Simulation summary

| Crystal | Case | Theory | Remark | Result |
|---|---|---|---|---|
| Pt(111) with its terrace covered by 8.4 F per nm² | etch step *PtF3 + *F → PtF4(g) (the Pt is an adatom, and takes F from the terrace), 1.07 nm² cell | RPBE//r2SCAN+rVV10 | not checked against measurements; its electronic state is in doubt; the open-shell product is less sure | ΔEr for forming the separated products 0.05 eV |
| isolated neutral S–Zn atom pair | lowest electronic state found, relative to the separate atoms | scalar-relativistic PBE0 | not checked against measurements | V(r = 1.8 Å) -0.711 eV; V(r = 2 Å) -1.422 eV |
| gaseous SiF3Cl | name: chlorotrifluorosilane | ωB97M-V without VV10//ωB97X-D3(BJ) | - | dipole moment 0.67 D; α_iso (static, electronic) 5.33 Å3 |
| CHF3 adsorbed on an amorphous Al2O3 surface carrying 7.2 F per nm² | coverage 0.90 per nm², intact | rev-vdW-DF2//r2SCAN+rVV10 | not checked against measurements; one small patch, and a learned potential made the glass; the surface is metastable, as it has a lower form | E_ads (negative for stable adsorption) -0.61 eV |
| Σ49 (853)[-111] symmetric tilt grain boundary in fcc Rh | - | RPBE | not checked against measurements | work of separation into two free surfaces 3.05 J/m2 |
| interstitial H near the interface of Si4O5N2 on Si(001) | 0.9 Å into the Si from interface 1, bonded to 1 N at charge +1, bonded to 1 Si at charge -1 | HISS | one site in one model; one charge is only metastable; a lower state of another sort isn't counted; its depth differs with its charge; the same calculation in HSE06 missed its lab check | energy of the +1/0 charge transition level above the valence-band maximum of silicon 1.98 eV |
| isolated neutral Ar–Hg atom pair | lowest electronic state found, relative to the separate atoms | scalar-relativistic r2SCAN | not checked against measurements | V(r = 3.5 Å) 0.006 eV |
| HF-treated Si(111) (starting termination of one H per top Si, uptake of 5.2 HF per nm²) | recoil ejection of SiF3 from the surface, kick along the outward normal to the group SiF3 as a whole, which has 1 Si-Si bond to the surface and whose Si lies 1.13 Å below the highest atom, 1.15 nm² cell at 0 K, one trajectory after a recoil of 6.271 eV | r2SCAN molecular dynamics | - | upward displacement of the SiF3 after 14.8 fs 0.55 Å; upward displacement of the SiF3 after 28.3 fs 1.03 Å; upward displacement of the SiF3 after 43.3 fs 1.51 Å; upward displacement of the SiF3 after 61.3 fs 2.02 Å; upward displacement of the SiF3 after 82.3 fs 2.52 Å; upward displacement of the SiF3 after 109.3 fs 3.01 Å |